Calculated properties

OH-terminated α-cristobalite SiO2(101) with 4.9 OH nm⁻² as single silanols, reaction Ge-O-H* + SiMe3(NMe2) → Ge-O-SiMe3* + HNMe2 (next cycle's ligand exchange; following O-H* + GeCl4 → O-GeCl3* + HCl and then O-GeCl3* + H2O → O-GeCl2(OH)* + HCl and then O-GeCl2(OH)* + H2O → O-GeCl(OH)2* + HCl and then O-GeCl(OH)2* + H2O → O-Ge(OH)3* + HCl; the grafted Ge is bonded to one O of the surface), simulation box cross-sectional area: 1.63 nm2; r2SCAN+rVV10 (remark: this method missed its lab check on barriers); Ea (from the adsorbed state): 0.59 eV; TS energy relative to isolated reactants: -0.40 eV; ΔE‡_rev (adsorbed products → TS): 0.97 eV
otherwise H-terminated Ge(001)-(2×1), reaction Ga(C2H5)2* → GaH(C2H5)* + C2H4(g) (β-hydride elimination; the group's β H atom goes to the Ga atom that bore the alkyl) at the two atoms of one dimer (Ge-Ga(C2H5)2 and Ge-H), slab model with a 2.56 nm² lateral cell; HSE06-D3(BJ)//r2SCAN+rVV10 (remark: not checked against measurements); activation energy: 1.50 eV; ΔE‡_rev (adsorbed products): 0.50 eV; overall reaction barrier, maximum energy rise from any state to a subsequent state, including product desorption: 1.61 eV